{"formula": "amorphous SiO₂ surface with 1.4 free OH/nm²", "case": "etch step (*O)3Si(OH) + HCl(g) → (*O)3SiCl + H2O(g) (HCl replacing OH), Si center with Si-O distances of 1.62, 1.64, 1.64 and 1.66 Å before reaction, 1.62 Å bond cleaved, 1.45 nm² simulation cell", "xc": "r2SCAN+rVV10", "remark": "not checked against measurements; one patch of a glass that a learned potential made; one site of one small amorphous model; the surface is metastable, as it has a lower form", "adsorption energy E_ads before reaction (negative = exothermic) [eV]": -0.39}
{"formula": "Si(111) whose top-layer Si atoms each carry one F", "case": "etch step ClF3(g) → ClF (near the surface, with no covalent bond to it) + 2 F (together on the site's own Si), with the surface's Si-Si (the named bond) parted (the first reaction of ClF3 near the Si-Si back bond of (*Si)3SiF), 1.15 nm² supercell", "xc": "HSE06-D3(BJ)//r2SCAN+rVV10", "remark": "not checked against measurements", "E_ads before reaction (negative = bound) [eV]": -0.15}